compound; space group; theory; result
Pd8GeBi2; #71; DFT (r2SCAN); "shortest Pd–Ge bond length 2.40 Å; shortest Pd–Bi bond length 2.77 Å; smallest palladium–palladium separation d_min 2.80 Å"
CrZnAl2; #123; DFT (r2SCAN); "optical absorption per unit volume of a small spherical particle in water between 400 and 700 nm 15 μm²/μm³; optical absorption per unit volume of a small spherical particle in water between 700 and 1350 nm 6.0 μm²/μm³"
pyrochlore cadmium osmate; -; DFT (r2SCAN); "magnetic transition temperature from mean-field theory (MFT) 321 K; asymptotic Curie temperature -885 K; magnon bandwidth 222 meV; speed of the fastest magnons 66 km s⁻¹; magnon velocity (minimum) 47 km s⁻¹"
Ca2Pd6Ge; #164; DFT (r2SCAN); average volume per atom 17.9 Å^3/atom
CaV3O5; #11; r2SCAN+U; "electron mass 26° off the c-axis 1.0 m0; effective electron mass in the b direction 6.3 m0"
Fr2NpI6; #225; r2SCAN+U; "number of electrons in occupied 6d states per Np atom 2.4; number of electrons in occupied 5f states per Np atom 3.9; occupied Np 5f band centre relative to the VBM -1.29 eV; number of electrons in occupied 5p states per I atom 5.3; occupied I 5p band centre relative to the VBM -1.16 eV"
CuNi3Se4; P-4m2; DFT (r2SCAN); DOS(E_F) 0.82 per eV per atom
Y3PN5; I4/mcm; hybrid DFT (HSE06); largest sphere-integrated N moment magnitude 0.50 Bohr magnetons
PdRhGeO6; #102; r2SCAN with spin–orbit coupling; spin contribution to the magnetization 0.13 T
NiV2S6; #12; r2SCAN+rVV10; E_form -0.77 eV/atom
Y2PtSi3; #44; DFT (r2SCAN); calculated band-gap energy 0.00 eV
Mn6FeZnN2; #123; DFT (r2SCAN); "shortest Fe–N bond length 1.92 Å; shortest Mn–N bond length 1.96 Å; smallest manganese–manganese separation d_min 2.73 Å; shortest Mn–Zn bond length 2.80 Å"